When Ca2GeSe4 (space group Ama2) is calculated with DFT-PBEsol (remark: without LO-TO splitting), the highest-frequency Γ mode without LO–TO splitting is 286 cm⁻¹.
When Ca2Cu2PAs (space group P-6m2) (+0.8% uniaxial strain along [1-100]) is calculated with MACE-MPA-0 (machine-learned potential) (remark: without LO-TO splitting), the highest-frequency Γ mode without LO–TO splitting is 246 cm⁻¹.